| Formula | Symmetry | Functional | Bulk modulus K [GPa] |
|---|---|---|---|
| YRh2GaPb | P4/nmm, tetragonal | MACE-MPA-0 (machine-learned potential) | 100 |